1. NH₂/NH-terminated β-Si₃N₄(0001) (6.0 NH₂/nm², 6.0 NH/nm²), etch step (*N)2(*NH)TiF + HF(g) + H2O(g) → (*N)2TiF2···*NH2 + H2O(g) (HF adding across the Ti-N back bond (to *NH), with H2O as the proton's relay; Ti in place of the reacting Si atom), 1.50 nm² cell: r2SCAN+rVV10 (remark: this method missed its lab check on barriers; a lower path may exist) activation barrier (from the adsorbed state) 0.97 eV
2. (010)-oriented monoclinic HfO₂ between (110)-oriented molybdenum electrodes with an additional 5.6 oxygen atoms per square nanometre, O atom (bonded to 3 Hf at 2.04 to 2.13 Å; 2.6 Å from the defect's centre; 3.8 Å into the monoclinic HfO2(010) from the electrode's outer plane) at interstitial H (1.6 Å into the monoclinic HfO2(010) from the electrode's outer plane) in a stack: r2SCAN (remark: one small model of the interface) Bader charge of O (ground state) -1.34 e, gain of electrons on the atom with a core hole (in the bands within about 1 eV of the Fermi level) 0.00
3. alpha-aluminum oxide, Mn-for-Al substitution, net spin 3 μB at charge +1 and 4 μB at charge 0: r2SCAN (remark: a lower electronic state was found; such barriers missed their lab check, and real ones can be far lower) Marcus capture barrier (electron capture at charge +1) 1.98 eV, classical capture barrier from the configuration-coordinate curves (hole capture at charge 0) 0.34 eV, Marcus capture barrier (hole capture at charge 0) 0.22 eV
4. ordered In₀.₂₅Al₀.₇₅As [P-43m, #215], Mg interstitial defect, an ordered alloy, with the pure elements as reservoirs: HSE06 (remark: a lower state may be missing; not checked against measurements) formation energy with Fermi level in mid gap 1.22 eV, most stable charge with Fermi level in mid gap 2 e, formation energy with Fermi level at valence band top (charge +2) -0.93 eV
5. interstitial H close to the interfaces between SiO₂ and both polar basal faces of 4H-SiC (model 3), 2.3 Å into the 4H-SiC from interface 2, the C face, (000-1), of 4H-SiC against SiO2, bonded to 1 C at charge +1, bonded to 3 Si at charge -1: TASK (remark: one site in one model; its depth differs with its charge; the same calculation in HSE06 missed its lab check) effective correlation energy U (charge 0) -1.46 eV
6. antipolar Pbca Hf₀.₅Zr₀.₅O₂ co-doped with 3.12% Al and 3.12% Gd on the cation sublattice and charge-compensated by 1.56% vacancies on the O sublattice, stress-free, one quasi-random Hf15Zr15AlGdO63 cell: HSE06 on r2SCAN+rVV10 geometries (remark: not checked against measurements) energy relative to the polar Pca21 phase -8.2 meV per formula unit
7. Ta2N [P-31m], interstitial P, most stable site, P takes a site of N and pushes that atom out, P next to 6 Ta, host N displaced off the lattice sites: r2SCAN (remark: rough, from a coarse k-mesh) relaxation volume 15.3 Å³
8. (-111) facet of monoclinic HfO₂ hydroxylated to 2.3 terminal and 2.3 bridging OH sites per nm², band of the Mo-O stretch of OH bonded to Mo (one mode per cell) at the reacting site after the step O-MoO2Cl* + H2O → O-MoO2(OH)* + HCl (earlier: MoO2Cl2 binds at O-H and loses Cl as HCl), 1.3 nm² cell: PBEsol (remark: not checked against measurements; the product may have lower forms) infrared intensity (per cell, field normal to the surface) 89 km/mol
9. Mg substituting for Hf at the 180° domain wall on (100) in ferroelectric orthorhombic (Pca2_1) HfO₂, with the tetragonal pattern kept and the polar layers in register, charge -2, defect at (0, 0, 0) of the non-polar parent's cell, one defect per 51 Å² of wall: PBEsol on r2SCAN+rVV10 geometries (remark: not checked against measurements; the fixed cell favours places midway through a step; uncorrected for its images' field, which can attract the wall) binding energy to the wall (positive if they attract) 0.021 eV
10. Si-H bond breaking of Si(GeH₃)₃-H, modeling SiGe, by water with the help of H₃PO₄ in aqueous medium, 3 further explicit waters, etchant at 1 mol/L, direct path with no adduct: r2SCAN-D4/SMD//B3LYP-D4 (remark: this method missed its lab check) Gibbs energy barrier at 25 °C (largest rise from the reactants or any minimum reached first) 132.2 kJ/mol, log10 of the Eyring rate per bond in s⁻¹ (25 °C, 1 mol/L of etchant) -10.4
11. Cu₂O (copper(I) oxide) [Pn-3m, #224], Zn–Zn complex (Zn_Cu–Zn_Cu), charge 0, atom: O with 3 Cu at 1.82 to 1.89 Å and 1 Zn at 1.96 Å, 2.0 Å from the defect: HSE06 ΔSCF on r2SCAN geometries (remark: such values missed their lab check) core-level O 1s binding-energy shift (relative to the perfect crystal) -0.50 eV
12. adsorbate-free Ir (111) facet, C atom (in C8H13Pt; bonded to H and 2 C, and to Ir of the surface; one of 2 alike) of the adsorbed product of the step Pt(MeCp)Me3 → Pt(MeCp)Me2* + Me*, coverage 0.98 per nm²: r2SCAN ΔSCF on r2SCAN+rVV10 geometries (remark: not checked against measurements; the product may have lower forms) core-level C 1s binding-energy shift (relative to C bonded to H, 2 C and Pt in gaseous Pt(MeCp)Me3, C-C 1.43 Å, C-Pt 2.33 Å, after adding the adsorbate-free surface's work function) -0.78 eV, initial-state part of the C 1s shift (relative to C bonded to H, 2 C and Pt in gaseous Pt(MeCp)Me3, C-C 1.43 Å, C-Pt 2.33 Å, after adding the adsorbate-free surface's work function) 1.49 eV, final-state (screening) part of the C 1s shift (relative to C bonded to H, 2 C and Pt in gaseous Pt(MeCp)Me3, C-C 1.43 Å, C-Pt 2.33 Å, after adding the adsorbate-free surface's work function) -2.27 eV
13. amorphous indium gallium zinc oxide with an atomic ratio of In:Ga:Zn = 5:1:6, O atom (bonded to 2 In and 2 Zn; 2.91 Å from the defect) at an O vacancy holding one H (charge +1; as H on metal; the missing O was bonded to 4 Zn; nearest metals Zn at 1.9 Å, Zn at 1.9 Å, Zn at 1.9 Å, Zn at 2.2 Å and Ga at 3.4 Å): r2SCAN (remark: such values missed their lab check; a learned potential made the glass) quadrupole coupling C_Q of ¹⁷O -1.84 MHz, field-gradient asymmetry η 0.29
14. V_O with added H near the a-ZrO₂/a-Al₂O₃ interface, 5.2 Å into the amorphous Al2O3 from interface 1: HISS (remark: one site in one model; includes a wider rearrangement of the stack; its depth differs with its charge; not checked against measurements) binding energy (positive if bound) relative to a free H atom (Fermi level at the CBM of amorphous ZrO2) 3.34 eV
15. ordered Hf₀.₅Zr₀.₅O₂ [Pc, #7], Y–Sr complex (Y_Hf–Sr_Hf), polar orthorhombic phase, Hf and Zr in alternate (001) planes, charge 0, spin 1/2, about C1 symmetry, nucleus: Zr with 7 O at 2.08 to 2.30 Å, 2.11 Å from the atom with the most spin: PBEsol on HSE06 geometries (remark: a lower, rearranged state exists) quadrupole coupling eQVzz/h of ⁹¹Zr -33.2 MHz, net spin on the atom (in its Voronoi cell) -0.010 electrons
16. SiH₂Cl₂* → SiH₂Cl* + Cl* step on Si-terminated Mo₃Si(110) at a N(CH₃)₂ precoverage of 3.7 nm⁻², 1.35 nm² cell: harmonic transition-state theory on rev-vdW-DF2 (remark: this method missed its lab check on clean surfaces' barriers; the layer rearranges into a higher form than its reference, and a lower one may exist; the search may have missed a lower arrangement of the layer) log10 of the forward rate constant in s⁻¹ (200 °C) 9.1, log10 of the forward rate constant in s⁻¹ (300 °C) 9.8, log10 of the forward rate constant in s⁻¹ (400 °C) 10.2, log10 of the backward rate constant in s⁻¹ (300 °C, per site at unit coverages) 9.2, log10 of the reaction probability per collision from the gas (300 °C, if the layer doesn't block it) 0.0
17. amorphous In-Zn mixed oxide with a molar In-to-Zn ratio of 1:3, O atom (bonded to 2 In and 2 Zn; 3.50 Å from the defect) at interstitial H (charge -1; as a hydroxyl; nearest metals In at 2.5 Å, Zn at 2.5 Å, Zn at 2.6 Å, Zn at 2.6 Å and Zn at 2.7 Å): r2SCAN (remark: such values missed their lab check; a learned potential made the glass; it may ionize in a larger cell; metals trap two of the electrons, and in HSE06 such forms are almost never as stable as charge +1; includes a lasting rearrangement of the glass) quadrupole coupling C_Q of ¹⁷O -0.87 MHz, field-gradient asymmetry η 0.25
18. AlAs [F-43m], Zn on Al's site at the Al core of the 30° Shockley partial, Burgers vector 1/6⟨112⟩, line along ⟨110⟩, glide plane (111), core structure: glide set, with its core atoms paired along the line, one defect per 16.1 Å of line: r2SCAN distance from Zn to its nearest atom (at the core, charge +1) 2.37 Å, Löwdin charge of Zn (at the core, charge +1) 1.20 e, distance of its best site from the core's centre (charge +1) 0.6 Å, excess Voronoi volume of its best site in the clean core (charge +1) 1.9 %
19. AlN (aluminum nitride), S–C complex (S_N–C_N), charge +1, spin 1/2, about Cs symmetry, nucleus: N with 4 Al at 1.87 to 1.90 Å, 3.07 Å from the atom with the most spin, mean of 2 alike: HSE06 net p spin on the atom (in its PAW sphere) 0.029 electrons
20. CdSe [P63mc], Se vacancy at the I2 stacking fault on (0001), charge 0: HSE06 on r2SCAN geometries (VASP) (remark: not checked against measurements) segregation energy (on the site nearest the fault plane, negative if bound) 0.028 eV, segregation energy (on the lowest site near the fault, negative if bound) -0.001 eV
21. the gas-phase silylation RuF5 + SiHCl3 → Ru(SiCl3)F4 + HF: transition-state theory with Eckart tunneling on PW6B95-D3(BJ)//ωB97X-D3(BJ) (remark: not checked against measurements; a far lower saddle may exist) log10 of the rate constant in cm³ molecule⁻¹ s⁻¹ (100 °C, high-pressure limit) -23.9, log10 of the rate constant in cm³ molecule⁻¹ s⁻¹ (200 °C, high-pressure limit) -22.1, log10 of the rate constant in cm³ molecule⁻¹ s⁻¹ (300 °C, high-pressure limit) -20.8, log10 of the rate constant in cm³ molecule⁻¹ s⁻¹ (400 °C, high-pressure limit) -19.9
22. CH3CH2I adsorbed on Rh(111) precovered with 9.9 F per nm², 1.01 nm² cell: RPBE//rev-vdW-DF2 (remark: the same calculation in rev-vdW-DF2 missed its lab check on clean surfaces) adsorption energy (negative if bound) -0.53 eV, change in adsorption energy from the clean surface (positive if weaker) -0.21 eV
23. amorphous In-Ga mixed oxide with a molar In-to-Ga ratio of 1:5, O atom (bonded to 3 Ga; 3.92 Å from the defect) at interstitial H (charge +1; as a hydroxyl; nearest metals Ga at 2.4 Å, Ga at 2.5 Å, Ga at 2.6 Å, Ga at 2.8 Å and Ga at 3.1 Å): r2SCAN (remark: such values missed their lab check; a learned potential made the glass; includes a lasting rearrangement of the glass) quadrupole coupling C_Q of ¹⁷O 5.71 MHz, field-gradient asymmetry η 0.10
24. P atom occupying an Nb site in amorphous NbN, mean over sites: RPBE on r2SCAN geometries (remark: not checked against measurements; a learned potential made the glass; only 2 sites gave a value; sites were chosen for an easy hop of the host's atom) binding energy to a neighbouring Nb vacancy (positive if they attract) -0.03 eV, activation energy of the vacancy hop relative to Nb's own (barrier difference less binding) -0.45 eV